Calculated properties

Compound; Symmetry; Functional; Result
CrCoP2; P21/m; r2SCAN; "C11 278 GPa; C12 77.2 GPa; C13 84.4 GPa; C22 209 GPa; C23 66.1 GPa; C33 205 GPa"
TaNiPd6; I4/mmm; r2SCAN; "Ta 5d projected DOS at the Fermi level (states/eV per Ta atom) 0.26; Ni 3d projected DOS at the Fermi level (states/eV per Ni atom) 0.29; Pd 4d projected DOS at the Fermi level (states/eV per Pd atom) 0.28"
CuAgAu4; C2/m; r2SCAN; "L* value 84; color coordinate a* 6; b* 17; C* value in CIELAB color space 19"
Pr6Fe13Ag; I4/mcm; r2SCAN; density of states at the Fermi level 0.84 per eV per atom
MgNi3Ga2; P6/mmm; r2SCAN; "zz component of the Mg electric-field-gradient tensor in its principal axis system 3.60 ×10²¹ V/m²; asymmetry parameter of the electric field gradient at Mg 0.00; magnitude of e²qQ/h at the Mg site 17.3 MHz; highest Mg NQR frequency 5.20 MHz; zz component of the Ni electric-field-gradient tensor in its principal axis system -2.18 ×10²¹ V/m²; asymmetry parameter of the electric field gradient at Ni 0.90"
Ti3NbRh4; Pmma; r2SCAN; "average Ti Bader charge 1.42 e; average Nb Bader charge 1.12 e; average Rh Bader charge -1.35 e"
AgIn5Ga2; Cmcm; r2SCAN; "average Ag Bader charge -0.33 e; average In Bader charge 0.10 e; average Ga Bader charge -0.10 e"
ordered Ba0.5Ca0.5; Pmma; r2SCAN; formation energy per atom -0.02 eV atom⁻¹
Mo2Rh; I4/mmm; r2SCAN; formation energy per atom -0.04 eV atom⁻¹
MgInBi; F-43m; r²SCAN+rVV10; "L* value 92; color coordinate a* -1; b* 2; C* value in CIELAB color space 2"
LaMn3Si2; C2/m; r2SCAN; "C44 63.3 GPa; C55 72.3 GPa; C66 66.2 GPa; C15 -14.0 GPa; C25 8.2 GPa; C35 4.7 GPa"
RbZn4As3; P4/mmm; r2SCAN; "hole effective mass in the ab plane 0.34 mₑ; hole effective mass along the c axis 19 mₑ"